MgCo2B2 (I4/mmm) | r2SCAN | density of states N(E) averaged over approximately EF ± 0.2 eV 0.230 states/eV per atom | free-carrier plasma energy averaged over all directions 3.270 eV | bare in-plane plasma frequency ωp,ab 3.654 eV | c-axis Drude plasma frequency 2.319 eV | directionally averaged resistivity–mean free path product 21.01 10⁻¹⁶ Ω m² | (ρλ)_ab 16.95 10⁻¹⁶ Ω m²
ZrOsSi (P-62m), on the lattice of ZrOsGe | PBEsol | density of states N(E) averaged over approximately EF ± 0.2 eV 0.470 states/eV per atom
NbZr3C4 (Pmmm) | PBEsol | density of states N(E) averaged over approximately EF ± 0.2 eV 0.239 states/eV per atom | GH 187.3 GPa | VRH Young's modulus 452.1 GPa | Poisson's ratio νH in the Hill approximation 0.207 | polycrystalline P-wave velocity 8.491 km/s | vt (polycrystal) 5.161 km/s
CsCl-type CoHf | LDA (remark: not the ground state) | density of states N(E) averaged over approximately EF ± 0.2 eV 1.013 states/eV per atom | average vF 4.313 10⁵ m/s | spin polarisation of the electronic states near the Fermi level -7.17 % | largest local magnetic moment (spin contribution) 0.238 Bohr magnetons